Calculated properties

- ZrCuSiAs [P4/nmm], +2% biaxial strain in the (001) plane: PET-OMAD-S (machine-learned potential) volume 16.1 Å³ per atom